crystal & space group & system & functional & remark & result \\
\hline
p(2×2) asymmetric-dimer reconstruction of clean Si(100) & - & surface Si atom (bonded to 3 Si, and to N of the adsorbate; 0.3 Å below the adsorbate-free surface's top heavy atom; one of 2 alike) beside reacted Ta(NMe2)5 (split into C6H18N3Ta (on Si) and 2 × C2H6N (on Si)), surface coverage 0.85 nm⁻² & r²SCAN on r²SCAN+rVV10 geometries & other products may be lower & Si Bader charge (ground state) 0.73 e; QTAIM charge of Si in the presence of the core hole, including the hole's charge -0.27 e \\
HfO₂:(Al,Ta) in the polar Pca2₁ phase, on 3.12% and 3.12% of cation sites respectively & - & σ = 0, Hf₃₀AlTaO₆₄ SQS (one configuration), monodomain, direction 1 = longest axis, direction 3 = +P defined from the fluorite structure & r²SCAN+rVV10 & not checked against measurements & elastic modulus C11 383 GPa; elastic modulus C22 411 GPa; elastic modulus C33 407 GPa; elastic modulus C23 133 GPa; elastic modulus C13 110 GPa; elastic modulus C12 144 GPa \\
CaF2 & Fm-3m & Cl on F's site next to a vacancy of F, in the lowest form on its migration path & PBEsol & not checked against measurements & lowest principal elastic dipole moment at charge +1 and EF = Ev (positive sign: defect expands the lattice) 5.8 eV; second-largest principal value of the elastic dipole tensor Pij at q = +1 with the Fermi level at the valence band edge (positive sign for expansion) 6.1 eV; highest elastic dipole principal value for the defect with charge +1, Fermi level at the top of the valence band (expansion positive) 12.9 eV \\
gas-phase dissociation GaH2(NEt2) → GaH2 + NEt2 & - & - & B2GP-PLYP-D3(BJ)//ωB97X-D3(BJ) & not checked against measurements & bond dissociation energy at 0 K 3.49 eV \\
alpha-quartz silicon dioxide & - & C-for-Si substitution adjacent to a N-for-O substitution, charge 0, spin 1/2, about C1 symmetry, nucleus: Si with 4 O at 1.61 to 1.64 Å, 3.62 Å from the atom with the most spin & HSE06 & the isotropic part lacks core polarization & isotropic hyperfine constant a(²⁹Si) -2.67 MHz; ²⁹Si anisotropic HFCC A_aniso (A∥ = A_iso + 2A_aniso) -0.72 MHz \\
Hf₂Ni₂Sn & P4/mbm & - & HSE06 & not checked against measurements; the lattice has imaginary phonons at 295 K in one or more functionals & (ρ₀λ)_a, constant mean free path 47.7 ×10⁻¹⁶ Ω m²; ρλ along the c axis at constant λ 8.00 ×10⁻¹⁶ Ω m²; product of bulk resistivity and electron mean free path, averaged over current directions, with constant mean free path 18.0 ×10⁻¹⁶ Ω m² \\
TiN (titanium mononitride) & Fm3̄m & B step (close-packed, with a triangular microfacet) on the N-ended (111) surface, unreconstructed single-layer step, vicinal (553) surface, terrace width 11.2 Å, most stable edge termination in PBEsol at mid-range chemical potentials, lowest-coordinated atom 3-fold N, deficit of 0.67 N atoms per period relative to bulk plus terraces & PBEsol & such dipoles came out smaller than the few measured ones & step dipole moment per repeat unit (positive when it reduces the work function) 1.547 D \\
antiperovskite La3AlN & Pm-3m & r2SCAN structure & LAK & without dispersion, so weakly bound layers or chains may lie too far apart & mean Fermi velocity vF 4.97 ×10⁵ m/s \\
amorphous InGaZnO₄ with a low mass density of 4.75 g cm⁻³ & - & O atom (neighbours Ga at 1.82 Å (which has 4 O), Zn at 1.95 Å (4 O), In at 2.08 Å (5 O); 3.28 Å from the defect) at an O vacancy (charge +1; the missing O was bonded to 2 In, 1 Ga and 1 Zn; nearest metals Ga at 2.1 Å, In at 2.1 Å, Zn at 2.6 Å, In at 2.6 Å and Zn at 3.5 Å) & HSE06 on r²SCAN geometries & not checked against measurements; a learned potential made the glass; this form is never the stable one in HSE06 & contact hyperfine parameter for O-17 -64.3 MHz; ¹⁷O hyperfine principal value (smallest in magnitude) -56.8 MHz; intermediate-magnitude principal value of the ¹⁷O hyperfine tensor -57.1 MHz; largest-magnitude ¹⁷O A-tensor principal component -79.0 MHz \\
β-Si₃N₄(0001) with a NH₂ coverage of 6.0 nm⁻² and a NH coverage of 6.0 nm⁻² & - & etch step (*N)2SiF2 + NH3(g) → (*N)SiF2(NH2) + *NH (NH3 breaking the Si-N back bond; once the site has reacted with 1 HF; the site also has a dative bond to *NH2), 1.50 nm² slab cell & HSE06-D3(BJ)//r²SCAN+rVV10 & r2SCAN+rVV10 missed its lab check on barriers; other bonds change too & backward reaction barrier 1.55 eV \\
the reaction MoO2Cl2* + Al* → MoO2Cl* + AlCl* on Mo(110) & - & - & harmonic transition-state theory on RPBE//rev-vdW-DF2 & the barrier may be too low, as DFT didn't follow the whole path & log10 of the site-normalized forward rate constant in s⁻¹ at unit coverages, 200 °C 4.7; log10 of the site-normalized forward rate constant in s⁻¹ at unit coverages, 300 °C 6.1; log10 of the site-normalized forward rate constant in s⁻¹ at unit coverages, 400 °C 7.1; log10 of the backward rate constant in site⁻¹ s⁻¹ at 300 °C and unit coverages 0.4 \\
reaction ReO₂Cl(g) + e⁻ → ReO₂⁺(g) + Cl⁻(g) + e⁻ & - & - & B2GP-PLYP-D3(BJ)//ωB97X-D3(BJ) & not checked against measurements; a ground state's spin is unsure & thermodynamic threshold energy at 0 K 10.39 eV \\